First-principles data

Q: What does HSE06 give for a neutral As vacancy defect (site 3 of 5) in ordered In₀.₈Al₀.₂As (Cm) (30-atom cell)?
A: The calculated largest Eg near the Fermi energy is 0.282 eV, the calculated HOMO-LUMO gap is 0.000 eV, the total magnetic moment per cell is 1 μ_B and the maximum local spin moment is 0.066 μ_B.

Q: What does PBE+U give for a (100)-oriented ordered Zr₀.₂₅Ti₀.₇₅O₂ surface (Cmmm) (9.9 Å film) (remark: doubtful: it includes the strain energy of another functional's geometry)?
A: The surface energy σ is 0.80 J/m².

Task: estimate the PBE result for a (100)-oriented HfO₂ surface (P4₂/nmc) (3.6 Å film).
Answer: VBM depth below vacuum 6.05 eV

Q: What does PBEsol give for a (110)-oriented Co₂FeAl surface (P4/mmm) (4.0 Å film)?
A: The net magnetization is 1.27 Bohr magnetons per atom.

Q: What does PET-OMat-S (machine-learned potential) give for Ti₃ZrCrN₅ (Cm)?
A: The E_form is -1.47 eV per atom.

Task: estimate the r2SCAN+D3(BJ) result for WHfSe4 (Cm).
Answer: mean atomic volume 22.4 Å^3/atom

Q: What does PBE give for Br substituting for Te (next to 2 Mo and 1 W) in a sheet of WMoTe4 (6.25% Br)?
A: The work function φ is 3.52 eV.

Task: estimate the HSE06 result for a neutral In-on-Sb antisite in ordered In₀.₅Al₀.₂₅Ga₀.₂₅As₀.₇₅Sb₀.₂₅ (Pm) (32-atom cell) (remark: doubtful: the step to a band edge, which was taken from another method's bands, may not hold here).
Answer: calculated largest Eg near the Fermi energy 0.278 eV and calculated HOMO-LUMO gap 0.278 eV

Q: What does PBEsol give for ZrV₂N₃ (P3̄m1)?
A: The unit cell dimension a is 3.014 Å, the lattice constant c is 7.274 Å, the volumetric mass density is 6.820 g/cc, the avg. NN distance rNN is 2.095 Å and the separation of the closest pair of atoms is 2.067 Å.

Task: estimate the PBEsol result for Ga₂NAs (R3m).
Answer: mean atomic volume 16.7 Å^3/atom

Task: estimate the PBEsol result for a (010)-oriented LiTi₂O₄ surface (Imm2) (6.0 Å film) (remark: doubtful).
Answer: density of states N(E) averaged over approximately EF ± 0.2 eV 0.246 states/eV per atom

Task: estimate the revPBE+D3(BJ)+SOC result for a sheet of Ga2SeS (R3m) (1 layer) (remark: doubtful).
Answer: VBM depth below vacuum 5.79 eV

Q: What does PBE give for the (100) surface of In2AlSb2As (Imm2) (6.6 Å film) (remark: doubtful: it includes the strain energy of another functional's geometry)?
A: The surface energy σ is 0.43 J/m².

When undoped GaP (sphalerite, F-43m) is measured, the band gap is 2.24 eV (298 K).
Task: estimate the LDA result for Sn on the Ga site in GaP (P3m1) (under +0.75% of biaxial strain in the (0001) plane, 1 in 18).
Answer: calculated largest Eg near the Fermi energy 0.865 eV and calculated HOMO-LUMO gap 0.000 eV

Q: What does rev-vdW-DF2 give for Ti₂RuCu (P4/mmm) (remark: doubtful: it includes the strain energy of another functional's geometry)?
A: The E_form is -0.39 eV per atom.

Task: estimate the LDA result for a two-dimensional structure of ordered Hf₀.₂₅Zr₀.₇₅Se₂ (P3̄m1) (2 layers).
Answer: EA 5.49 eV

Task: estimate the PET-OMAD-S+D3(BJ) (machine-learned potential) result for a (112̄0)-oriented ordered Mg₀.₅Zn₀.₅Te surface (P3m1) (6.7 Å film).
Answer: surface energy σ 0.52 J/m²

In the lab, BN (cubic, F-43m) shows an electron affinity of -0.3 eV.
Task: estimate the HSE06@PBE result for a (110)-oriented c-BN surface (15.3 Å film).
Answer: EA 3.58 eV

Task: estimate the PBE result for a (010)-oriented TiTa₃NbC₅ surface (Imm2) (4.4 Å film) (remark: doubtful).
Answer: density of states N(E) averaged over approximately EF ± 0.2 eV 0.399 states/eV per atom

Q: What does PET-OMat-S (machine-learned potential) give for TaNbCN (P3m1)?
A: The E_form is -0.76 eV per atom.

Task: estimate the PBEsol result for the (100) surface of orthorhombic Cu2GeSe3 (Imm2) (8.0 Å film) (remark: doubtful).
Answer: density of states N(E) averaged over approximately EF ± 0.2 eV 0.162 states/eV per atom

Task: estimate the MACE-MPA-0 (machine-learned potential) result for Sn2GeSTe2 (P3m1).
Answer: E_form -0.25 eV per atom

Task: estimate the PBEsol result for a (110)-oriented B2 CoAl surface (Pm3̄m) (4.0 Å film).
Answer: surface energy σ 2.54 J/m²

Q: What does PBE+D3 give for a (0001)-oriented LiAg₂ surface (P3̄m1) (20.4 Å film)?
A: The density of states N(E) averaged over approximately EF ± 0.2 eV is 0.277 states/eV per atom.

Q: What does MACE-MPA-0 (machine-learned potential) give for ordered In₀.₇₅Al₀.₂₅N (Pmc2₁)?
A: The mean atomic volume is 14.5 Å^3/atom.

Q: What does PBEsol give for InGaO₃ (R3c)?
A: The isotropic shear modulus μ (Hill approximation) is 75.55 GPa, the E_VRH is 198.3 GPa, the elastic tensor component C11 is 325.2 GPa, the elastic tensor component C12 is 158.7 GPa, the elastic tensor component C13 is 104.4 GPa and the elastic tensor component C33 is 236.7 GPa.

Task: estimate the PBEsol result for Hf2Ti2NbC2N3 (Imm2).
Answer: density of states N(E) averaged over approximately EF ± 0.4 eV 0.334 states/eV per atom and enthalpy of mixing ΔH_mix from the Imm2 end members Hf₂Ti₂NbN₅ and Hf₂Ti₂NbC₅ -52.74 meV atom⁻¹

Q: What does PBEsol give for B substituting for Si in WSiC2 (R3m) (1 in 7)?
A: The unit cell dimension a is 3.068 Å, the lattice constant c is 16.82 Å, the average nearest-neighbor distance at the 4-coordinate dopant site is 1.885 Å and the relative change in mean atomic volume is -0.936 %.

Q: What does MACE-MPA-0+D3(BJ) (machine-learned potential) give for MgCdAl3GaO8 (R3m)?
A: The mean atomic volume is 10.3 Å^3/atom.

Q: What does PBE+rVV10L give for a neutral O vacancy defect (2-fold site) in monoclinic KO₃Cl (P2₁/m) (40-atom cell, from the pure elements) (remark: doubtful: it includes the strain energy of another functional's geometry)?
A: The energy of formation is 1.08 eV.

Task: estimate the PBE result for Hf2SiGeO8 (Immm).
Answer: orientationally averaged electronic relative permittivity εr,∞ 4.523 and direction-averaged n(0) 2.127

Task: estimate the PBEsol result for a (112̄0)-oriented YAlO₃ surface (R3̄c) (10.6 Å film) (remark: doubtful: it includes the strain energy of another functional's geometry).
Answer: surface energy σ 1.53 J/m²